First-principles data

r2SCAN-L predicts that LaLuZrGa2 [I-4m2] (at 8 GPa) has an average volume per atom of 22.6 Å3/atom.

r2SCAN meta-GGA gives SnIn2MgN4 [I-42m] an average volume per atom of 14.8 Å3/atom.

PET-MAD-S 1.6 (machine-learned potential) predicts that AlAg2Pd2 [I4/mmm] has an average volume per atom of 15.6 Å3/atom.

WC predicts that ordered SrGaAlTe0.5S3.5 [Cm] has an average volume per atom of 24.0 Å3/atom.

vdW-DF-cx gives Ba2GeO4 [Ama2] an average volume per atom of 17.7 Å3/atom.

HSE06 hybrid DFT gives WTaN2 [P3m1] an average volume per atom of 12.3 Å3/atom.

PET-MAD-S 1.6 (machine-learned potential) predicts that Mg2SiTe4 [I-42m] has an average volume per atom of 34.7 Å3/atom.

DFT (PBEsol) gives NbTe [P-6m2] an average volume per atom of 21.0 Å3/atom.

WC gives VW3 [Immm] an average volume per atom of 15.1 Å3/atom.

SCAN+rVV10 gives NiLiBr4 [I-4] (remark: not the ground state; doubtful: it relaxed to a cell whose proportions differ from the given one's by over 8%) an average volume per atom of 28.2 Å3/atom.

r2SCAN meta-GGA gives InHCl [I4/mmm] (under 6 GPa pressure) (remark: doubtful: two programs disagree under PBEsol) an average volume per atom of 18.8 Å3/atom.

r2SCAN meta-GGA gives AlAgNiZr [P-3m1] an average volume per atom of 16.5 Å3/atom.

r2SCAN+rVV10 gives AlNi2Mg [P4/mmm] an average volume per atom of 12.6 Å3/atom.

r2SCAN+rVV10 gives Re2NiO8 [P-3m1] an average volume per atom of 15.0 Å3/atom.

PET-MAD-S 1.6 (machine-learned potential) predicts that IrTa7 [Pm-3] has an average volume per atom of 17.5 Å3/atom.

BEEF-vdW predicts that ordered Sn0.5Ge0.5AsSe [Pnna] has an average volume per atom of 31.4 Å3/atom.